DFT results

Ge2Te (P21/m) was studied in r2SCAN+rVV10, where its calculated energy band gap equals 0.00 eV.